When the reaction Mo(NH3)Br3* → Mo(NH2)Br3* + H* on Mo/N-terminated β-Mo2N(001) is calculated with r2SCAN+rVV10//rev-vdW-DF2 (remark: this method puts whole depositions too far uphill; may include the slab's own magnetism), the ΔE$_r$ (each adsorbed species calculated separately) is -1.13 eV.
We ran transition-state theory on optB88-vdW//r2SCAN+rVV10 on the reaction [C2F3O2]* + Hf(NMe2)4 → NMe2* + [C2F3O2]Hf(NMe2)3* (Hf(NMe2)4 = tetrakis(dimethylamido)hafnium) at a full inhibitor layer of CF3COOH (bound by CF3COOH → C2O2F3* + ½ H2; 6.1 per nm²) on bare copper(111) (at a gas pressure of 10 Pa, in a 1.48 nm² simulation cell) (remark: not checked against measurements; a lower path may exist; from a constrained structure, not a true saddle; the adsorbed precursor is ionized, so this holds only at about one per cell; the final products' energy is unknown; with estimated vibrations) and found that its log10 of the site-normalized net reaction rate in s⁻¹ at 150 °C, with competing channels neglected is -52.2, its log10 of the site-normalized net reaction rate in s⁻¹ at 250 °C, with competing channels neglected is -43.2 and its log10 of the site-normalized net reaction rate in s⁻¹ at 350 °C, with competing channels neglected is -37.1.
We ran r2SCAN+rVV10 on a free-standing (001) film of 6 cation layers cut from polar orthorhombic (Pca21) Hf0.5Zr0.5O2 (polar axis c, Hf and Zr in alternate planes, with 2 × (O replaced by NH) on each face per 26 Å² cell, faces named by its polarization as cut) (remark: not checked against measurements; the film left that phase as it relaxed, and what it became depends on the search) and found that its average metal–nitrogen bond distance for N bonded to 4 cations at the negatively poled surface is 2.19 Å, its ⟨q$_{Bader}$⟩ of N bound to 4 cations at the P− face is -1.71 e, its average M–(μ_2-NH$_2$) bond length at the P− surface is 2.34 Å, its mean Bader charge of μ_2-NH$_2$ on the face at the negative end of the polarization is -0.68 e, its average metal–oxygen bond distance for O bonded to 2 cations at the negatively poled surface is 2.02 Å and its ⟨q$_{Bader}$⟩ of O bound to 2 cations at the P− face is -1.29 e.
We ran ωB97X-D3(BJ) on gaseous NbMe2 (name: dimethylniobium) and found that its net atomic charge of niobium in the Hirshfeld scheme is 0.47 e, its Hirshfeld charge per methyl ligand is -0.23 e, its integrated spin density on the Nb atom (Hirshfeld partitioning) is 2.88 and its Hirshfeld fragment spin population per methyl ligand is 0.06.
We ran DD-PBE0 on V_O defect in amorphous In-Ga-Zn oxide, In/Ga/Zn = 1/3/2 (32 sampled electron trap sites, E$_F$ at the CBM) (remark: a learned potential made the glass; not checked against measurements) and found that its fraction of sites for which q = 0 is the stable charge state is 100 %.
We ran RPBE//rev-vdW-DF2 on H transfer to the surface ((CH$_3$)$_3$CN* → CH$_3$C(CH$_2$)(CH$_3$)N* + H*) on the Si-terminated (112) slab of tetragonal MoSi$_2$ with a preadsorbed N layer of 7.3 atoms nm⁻² (surface cell area 1.24 nm²) (remark: the surface itself rearranges; the layer rearranges into a higher form than its reference, and a lower one may exist; the layer has a lower arrangement that the search missed; may include a further rebuilding of the surface) and found that its E$_a$,rev (from separately adsorbed products) is 2.18 eV.
When one HF molecule in amorphous SiO2 of low density (at one cell's bottleneck, in a ring of 9 Si and 9 O atoms, centred 2.56 Å from the nearest atom of the undisturbed glass, closest contact H to O 2.08 Å) is calculated with transition-state theory on r2SCAN+rVV10 (remark: not checked against measurements; the glass is a bond-switching model; may hold only below about 10^4 Pa; a lower path may be missing; uncertain by an order of magnitude or more; a real film may be far more permeable), the decimal logarithm of the permeability P (mol m⁻¹ s⁻¹ Pa⁻¹) of that simulation cell in the dilute-gas limit at 25 °C is -10.9.
When Ir on Al's site in α-Al2O3 (R-3c) (net spin 1 μB at charge -3 and 0 μB at charge -4) is calculated with HISS (remark: one charge is never the lowest (negative U); an unsure charge correction; such values missed their lab check), the vertical emission energy for radiative electron capture at charge state -3 is 0.21 eV, the E$_{abs}$ for electron photoemission to the conduction band from q = -4 (vertical) is 4.25 eV, the photon energy of vertical emission on hole capture at charge -4, if radiative is 5.20 eV and the vertical photoionisation energy for hole release from charge state -3 is 9.24 eV.
We ran dielectric-dependent range-separated hybrid r2SCAN on N on an outer site of S in free-standing monolayer TiS3 and found that its maximum stable charge state is 0.00 e and its lowest thermodynamically stable charge state is -1 e.
When V$_{S}$–H$_{i}$ in zinc-blende ZnS (energetically preferred configuration in each charge state) is calculated with DFT-r2SCAN (remark: not checked against measurements), the lowest principal elastic dipole moment at charge -1 and E$_F$ = E$_v$ (positive sign: defect expands the lattice) is -8.6 eV, the middle of the three eigenvalues of the elastic dipole P, charge state q = -1, Fermi level pinned at the VBM, P > 0 for expansion is -8.2 eV and the maximum eigenvalue of the elastic dipole tensor P$_{ij}$ for q = -1 and E$_F$ = E$_{VBM}$ (positive = expansive) is -1.5 eV.
When the elementary step Al(C$_2$H$_5$)Cl$_2$* → Al(C$_2$H$_5$)Cl* + Cl* at the Al/Sc-terminated (111) surface of Al$_3$Sc is calculated with RPBE//rev-vdW-DF2, the forward activation barrier from the adsorbed reactant is 0.08 eV and the transition-state energy relative to the gas-phase reactant is -0.65 eV.
We ran LAK + a wind-force scattering model on the jump of one solute Nb atom into a neighboring Ir vacancy in Ir (Fm-3m) (2.72 Å jump with fractional vector 0, 0.5, 0.5) (remark: the same calculation in r2SCAN missed its lab check; its sign is often wrong in transition metals) and found that its electromigration wind-force coefficient K, Z*$_{wind}$ × ρ, with j parallel to the jump vector (negative = force in the direction of electron flow) is 132 μΩ·cm.
We ran DD-r2SCAN on C$_{i}$ in m-HfO$_2$ (energetically preferred configuration in each charge state) (remark: not checked against measurements) and found that its relaxation volume in charge state +4 with the Fermi level at the valence band maximum is -1.3 Å³, its relaxation volume (charge state +4, electron reservoir at the CBM) is 3.7 Å³, its linear strain dependence of the formation energy under in-plane biaxial tension on (001), defect charge +4, Fermi level pinned at the valence band edge is -95 meV/% and its dE_f/dε (uniaxial stress ∥ [100], tensile ε > 0, q = +4, E$_F$ = E$_{VBM}$) is 188 meV/%.
We ran r2SCAN+rVV10 on the clean amorphous InGaZnO$_4$ surface after O-to-S exchange at 3.4 sites per nm² (1.16 nm² surface cell) (remark: from a provisional projection; one patch of a glass that a learned potential made) and found that its pre-modification mean ICOHP of the back bonds to O that survive, at surface Zn that becomes bonded to 1 added S is -1.80 eV and its mean ICOHP of the intact Zn–O back bonds after modification, for surface Zn bonded to 1 added S is -1.78 eV.
When V_O–F complex near the a-SiO$_2$/a-InGaZnO$_4$ interface, model 2 (in the amorphous InGaZnO$_4$, 2.3 Å away from interface 1) is calculated with HISS (remark: one site in one model; the defect moves or rebonds away from this site; an unsure charge correction; a lower structure may be missing; not checked against measurements), the energy change on passivation, atoms exchanged with F$_2$ molecules, Fermi level at midgap of amorphous InGaZnO$_4$ (negative if exothermic) is -1.86 eV and the E$_{reaction}$ (passivation by HF, −1/2 H$_2$) at E$_F$ = E$_{midgap}$ of a-InGaZnO$_4$, negative for exothermic is 1.18 eV.
We ran r2SCAN+rVV10 with HSE06 band edges on W$_{i}$ in zinc-blende InP (best-case growth conditions for incorporation, μ_W = -0.16 eV with the elemental standard state as zero) (remark: a lower state may be missing; not checked against measurements) and found that its formation energy (charge +3, Fermi level at VBM) is 3.22 eV, its formation energy (charge +2, Fermi level at VBM) is 3.66 eV, its formation energy (charge +1, Fermi level at VBM) is 4.52 eV and its defect formation energy with E$_F$ halfway between the VBM and CBM is 5.07 eV.
When the intermediate in the aqueous cleavage of the Ge-N bond of Ge(OH)3-NHGe(OH)3 (a cluster model of the oxidised surface of a nitride of Ge) by HF with H3O⁺ (3 further explicit waters, etchant at 1 mol/L, its parts already together, associative path; at this point: adduct) is calculated with B3LYP-D4/C-PCM, the Ge-N bond distance (bond to the leaving group) is 2.051 Å, the d(Ge–F) of the new bond is 1.840 Å and the angle of the new bond relative to the bond to the leaving group is 178 °.
When a (001)-oriented TiO$_2$/SnO$_2$ superlattice in the rutile structure (3 and 1 cation planes in turn, stress-free, space group Imma, the ideal rutile cell's axes a ≤ b) is calculated with PBEsol on r2SCAN+rVV10 geometries (remark: this method missed its lab check), the optical dielectric constant ε$_{opt}$ (E ∥ a) is 6.25, the ε$_∞$ along b is 6.25 and the high-frequency dielectric constant along c is 7.30.
When an O atom (bonded to 2 In, 1 Ga and 1 Zn; 2.96 Å from the defect) at an O vacancy holding one H (charge -1; as H on metal; the missing O was bonded to 2 In, 1 Ga and 1 Zn; nearest metals Zn at 1.8 Å, In at 1.8 Å, Zn at 2.5 Å, In at 2.7 Å and In at 3.5 Å) in a-In–Ga–Zn–O with cation ratio In:Ga:Zn = 4:1:1 is calculated with HSE06 on r2SCAN geometries (remark: such values missed their lab check; a learned potential made the glass; it may ionize in a larger cell; metals trap two of the electrons, and in HSE06 such forms are almost never as stable as charge +1), the nuclear quadrupole coupling constant C_Q of ¹⁷O is 2.68 MHz.
We ran DFT-PBEsol on diffusion of silicon-site arsenic via silicon vacancies in CaF2-type NiSi$_2$ (path: the lowest for long-range travel) (remark: not checked against measurements) and found that its minimum eigenvalue of ΔP$_{ij}$ = P$_{ij}$(saddle) − ⟨P$_{ij}$(ground state)⟩, averaged over orientations, P being the elastic dipole tensor (positive for expansion) is 0.5 eV, its intermediate principal value of the saddle-point elastic dipole tensor relative to the orientation-averaged ground state (positive = expansive) is 2.2 eV and its largest principal value of the saddle-point elastic dipole tensor relative to the orientationally averaged ground-state dipole tensor (positive for lattice expansion) is 4.7 eV.
When gaseous HBr (name: hydrogen bromide) is calculated with binary-encounter-Bethe (BEB) theory on Hartree-Fock orbitals with an ωB97M-V threshold (remark: not checked against measurements), the electron-impact TICS at 12 eV is 0.127 Å², the electron-impact TICS at 15 eV is 0.889 Å², the electron-impact TICS at 20 eV is 2.11 Å², the electron-impact TICS at 30 eV is 3.55 Å², the electron-impact TICS at 50 eV is 4.52 Å² and the electron-impact TICS at 70 eV is 4.58 Å².
We ran HSE06//r2SCAN+rVV10 on a β-Si$_3$N$_4$(10-10) slab whose bare face has undergone 0.8 (2 N → 3 O) substitutions per nm² (1.32 nm² surface cell) (remark: a rebuilt layer, which a real surface needn't reach) and found that its HOMO level of the slab's upper half relative to vacuum is -6.13 eV and its vacuum-referenced CBM projected on the upper half of the slab is -3.00 eV.
When ion-pair production in the gas phase (e + RuBr(CO)$_3$ → CO⁺ + RuBr(CO)$_2$⁻ + e) is calculated with CCSD(T)//ωB97X-D3(BJ) (remark: not checked against measurements), the thermochemical onset at 0 K is 12.26 eV.
When single Y atom on free-standing ML 1H-MoS$_2$ with a pair of nearest-neighbour vacant S columns (at the first-order saddle point of the penetration path) is calculated with r2SCAN+rVV10, the distortion energy of the sheet is 2.41 eV.